crystal & system & theory & remark & result \\
\hline
gas-phase dissociative electron attachment e⁻ + Si(SiMe3)Cl3 → Si(SiMe3)Cl2⁻ + Cl & - & B2GP-PLYP-D3(BJ)//ωB97X-D3(BJ) & not checked against measurements & thermodynamic threshold energy at 0 K 2.46 eV \\
pristine NiAl(110) & Cl atom (bonded to Ga, and to Al of the surface; one of 2 alike) of intact adsorbed GaCl3, coverage 1.08 per nm² & r2SCAN ΔSCF on r2SCAN+rVV10 geometries & its lab check passed, but had no case like this; at best metastable, as a reacted form is lower & BE(Cl 2p3/2) relative to the Fermi edge with single-line experimental calibration 198.48 eV \\
clean tungsten (110) surface & reaction C4H7O* → C3H7* + CO* at a full inhibitor layer of butanoic acid (bound by nPrCOOH → C4H7O* + O* + ½ H2; 4.0 per nm²), 1.48 nm² cell & r2SCAN+rVV10 & - & interatomic C–C distance at the TS for a bond that breaks 2.18 Å; lower bound on the imaginary frequency of the transition state 258 cm-1; zero-point energy (ZPE) correction to the activation barrier -0.05 eV \\
gas-phase dissociative electron attachment e⁻ + Si(OEt)4 → Si(OEt)3 + OEt⁻ & - & ωB97M-V//ωB97X-D3(BJ) & not checked against measurements & thermodynamic threshold energy at 0 K 3.82 eV \\
CH3NH2* → CH3NH* + H* on the Si-terminated NbSi2(10-12) surface & - & harmonic transition-state theory on r2SCAN+rVV10//rev-vdW-DF2 & the same calculation in rev-vdW-DF2 missed its lab check on barriers & log10 of the backward rate constant in site⁻¹ s⁻¹ at 300 °C and unit coverages -2.9; log10 of the reactive uptake coefficient per gas-surface collision at T = 300 °C -1.4 \\
a free-standing (101) film of 6 cation layers cut from tetragonal (P42/nmc) HfO2 & indexed on a 3.6 × 3.6 × 5.2 Å cell, bare, doped with 1 Ce for Hf per 45 Å² cell, dopants in the second cation layer & LDA on r2SCAN+rVV10 geometries & the same calculation in r2SCAN+rVV10 missed its lab check; the doped film is only metastable & segregation energy from the film's middle (negative if favorable) -0.021 eV per Ce \\
Ge-H oxidation in Ge(SiH3)2(OH)-H (SiGe model cluster) by CH3COOOH(aq) & 3 further explicit waters, etchant at 1 mol/L, one-step oxidation & LC-ωPBE-D3(BJ)/SMD//B3LYP-D4 & this method missed its lab check & relative Gibbs energy of the pre-reactive complex (25 °C, separated reactants as zero) 20.7 kJ/mol; Gibbs free energy of activation relative to the separated reactants at 25 °C (Ge–O and H–O forming, Ge–H and O–O breaking, 2 H transferred) 147.4 kJ/mol; ΔG_PC relative to isolated reactants (T = 25 °C) -368.2 kJ/mol \\
melt-quenched amorphous InGaZnO4 (quench rate 270 K/ps) & In atom (with a share of the trapped electrons; neighbours O at 2.09, 2.22, 2.27, 2.39 and 2.43 Å; nearest metal In at 2.84 Å; 3.17 Å from the defect) at interstitial H (charge -1; as a hydroxyl; nearest metals Ga at 2.3 Å, Ga at 2.3 Å, Zn at 2.4 Å, Zn at 2.5 Å and In at 3.2 Å) & r2SCAN ΔSCF & not checked against measurements; a learned potential made the glass; metals trap two of the electrons, and in HSE06 such forms are almost never as stable as charge +1; includes a lasting rearrangement of the glass; without the cell's charged background, about 0.2 eV higher per unit of positive charge & In 3d core-level binding energy shift relative to the In average in the defect-free film -0.23 eV \\